First-principles data

Formula; Symmetry; Case; Theory; Remark; Result
(100)-oriented AsMo2P surface; Pmn2_1; t_film = 9.9 Å; DFT (LDA); -; density of states within about 0.2 eV of the Fermi level 0.660 states/eV per atom
Ni3S2; -; film, in (10-11) orientation,, approximately 12 Å thick, with Al on the outermost Ni sites; AM05; -; density of states within about 0.2 eV of the Fermi level 0.518 states/eV per atom
AlGa2N3; Cmc2_1; -; DFT-PBE; -; volume 11.4 Å³ per atom
C3Si2; C2/m; -; DFT (LDA); doubtful: it includes the strain energy of another functional's geometry; formation energy 0.57 eV per atom